{"formula": "HfSiC2", "sg": "P63mc", "case": "Sn substituting for Si (site 2 of 2), 1 in 12", "xc": "HSE12", "theoretical largest energy gap near the Fermi level [eV]": 1.890, "theoretical E_LUMO − E_HOMO [eV]": 1.890}